DFT results

When interstitial O in alpha-Al2O3 (R-3c) (net spin 1 μB at charge -1 and 0 μB at charge -2) is calculated with HISS (remark: one charge is never the lowest (negative U); such values missed their lab check), the PL FWHM (0 K, electron capture, initial charge -1) is 0.89 eV and the emission FWHM at 0 K for hole capture in charge state -2 is 0.80 eV.
We ran DD-r2SCAN on the Sb_Si–N_i center in silicon (net spin 0 μB at charge +2 and 1 μB at charge +1) (remark: such values missed their lab check) and found that its Franck–Condon energy EFC in final charge state +2, from the ground-state geometry of initial charge state +1 is 0.15 eV, its Huang–Rhys factor on the q = +2 potential energy surface, starting from the q = +1 structure is 7.6, its effective phonon energy ħΩ in charge state +2, along the +2/+1 configuration coordinate is 20 meV, its Franck–Condon energy EFC in final charge state +1, from the ground-state geometry of initial charge state +2 is 0.12 eV, its Huang–Rhys factor on the q = +1 potential energy surface, starting from the q = +2 structure is 4.8 and its effective phonon energy ħΩ in charge state +1, along the +2/+1 configuration coordinate is 25 meV.